| crystal | system | method | remark | avg. reaction energy, zero to current coverage [eV] |
|---|---|---|---|---|
| bare Rh(111) following bromine adsorption, 1.3 × 10¹⁴ cm⁻² Br added | reaction HBr(g) → Br(surface) + 1/2 H2(g), 0.75 nm² cell | r2SCAN+rVV10 | this method missed its lab check; its electronic state is in doubt; r2SCAN+rVV10's magnetism here may be an artefact | -1.90 |
| F adsorbed on clean Si(111)-2×2 (adatom and rest-atom structure), 19.5 atoms/nm² | reaction HF(g) → F(surface) + 1/2 H2(g), 1.53 nm² cell | RPBE//r2SCAN+rVV10 | r2SCAN+rVV10 missed its lab check on metals; a rebuilt layer, which a real surface needn't reach | -1.20 |